Calculated properties

Formula	Symmetry	Case	Method	Remark	Result
SrSnS3	Pnma	free holes	r2SCAN+SOC	The undoped crystal's own electrons and holes change the coefficient by 10 μV/K or more up to 10¹⁸ per cm³ at 900 K, and the second set's often at heavier doping and lower temperature too. Those values hang on the gap, and on giving electrons and holes the same relaxation time. r2SCAN usually makes a gap too narrow. HSE06 gives these bands a gap of 1.61 eV	Seebeck coefficient at 300 K (doping 1e+18 per cm³) 620 μV/K; Seebeck coefficient at 300 K (doping 1e+19 per cm³) 422 μV/K; Seebeck coefficient at 300 K (doping 1e+20 per cm³) 226 μV/K; Seebeck coefficient at 300 K (doping 1e+21 per cm³) 56 μV/K
CaZrGeO5	P-1	n-type carriers	HSE06+SOC	-	Seebeck coefficient at 300 K (doping 1e+18 per cm³) -414 μV/K; Seebeck coefficient at 300 K (doping 1e+19 per cm³) -222 μV/K; Seebeck coefficient at 300 K (doping 1e+20 per cm³) -74 μV/K